Calculated properties

r2SCAN on HSE06 geometries run on wurtzite GaN (P6_3mc), substitutional calcium impurity at the gallium site, charge 0, spin 1/2, about Cs symmetry, nucleus: N with 3 Ga at 1.96 to 1.98 Å and 1 Ca at 2.26 Å, with the most spin (remark: in a test radical the isotropic part was over 25% off the all-electron value) finished: isotropic part of the nitrogen-14 hyperfine tensor = 41.9 MHz, nitrogen-14 anisotropic hyperfine parameter (A∥ − a)/2 = 29.9 MHz
DD-PBE0 on HSE06 geometries run on wurtzite AlN (P6_3mc), substitutional gold impurity at the aluminum site, charge 0, spin 1, about C1 symmetry, nucleus: N with 3 Al at 1.87 to 1.88 Å and 1 Au at 2.17 Å, 2.17 Å from the atom with the most spin finished: isotropic part of the nitrogen-14 hyperfine tensor = 11.4 MHz, nitrogen-14 anisotropic hyperfine parameter (A∥ − a)/2 = 8.81 MHz, e²Qq/h (¹⁴N) = 3.84 MHz, spin-up minus spin-down electron count in the atom's Voronoi cell = 0.367 electrons
PBEsol on HSE06 geometries run on cubic BN, vacancy-hydrogen pair (V_B–H_i), charge +1, spin 3/2, about C3v symmetry, nucleus: N with 4 B at 1.56 to 1.57 Å, 2.41 Å from the atom with the most spin, mean of 6 alike (remark: a state with opposed spins is lower; not HSE06's ground state; not a gapped ground state in this method) finished: isotropic part of the nitrogen-14 hyperfine tensor = 1.86 MHz, nitrogen-14 anisotropic hyperfine parameter (A∥ − a)/2 = 0.95 MHz, e²Qq/h (¹⁴N) = 0.27 MHz, spin-up minus spin-down electron count in the atom's Voronoi cell = 0.052 electrons